First-principles data

## WCo4Al (F-43m)
HSE03 results
remark: doubtful: the cell isn't fully relaxed
atomic volume: 12.8 Å³/atom

## Al5NPSb3 (Cm)
GGA-PBEsol results
atomic volume: 22.2 Å³/atom